When InGa₅P₂As₄ (Pm) is calculated with PBEsol, the electron effective mass is 0.04 m₀.
When Mo6SnS8 (R-3) is calculated with LDA, the theoretical VBM–CBM gap is 0.00 eV. When it is measured, the band gap is 0 eV (Chevrel phase, rhombohedral, a metal, no gap).
When LiCuS (P6₃/mmc) (+3% biaxial strain in the (0001) plane, other dimensions held) is calculated with LDA (VWN), the hole conductivity effective mass (directional harmonic mean) is 0.216 m₀.
We ran PET-OMat-S+D3(BJ) (machine-learned potential) on Al₄TeSe₂S (P3) (+1% biaxial strain in the (0001) plane) and found that its V/N is 25.6 A^3/atom.
When SrTiO₂Se (Pmm2) (at 7.5 GPa) is calculated with PET-OMat-S (machine-learned potential), the min. optical phonon freq. at Γ (imag. as negative) is -112.9 cm^-1.
We ran r2SCAN on FeIr3Ni2Si3 (P3m1) and found that its electronic DOS in a window of about ±0.2 eV centered on the Fermi energy is 0.480 states/eV per atom, its spin polarisation near the Fermi level is -14.09 % and its maximum spin magnetic moment on a single atom is 2.461 μ_B.
When Ho₃CoSi₂ (Pnma) is calculated with PBE, the enthalpy of formation is -0.69 eV per atom.
We ran TPSS on ScNiO₃ (P4mm) (at 3 GPa) and found that its electronic DOS in a window of about ±0.2 eV centered on the Fermi energy is 0.279 states/eV per atom.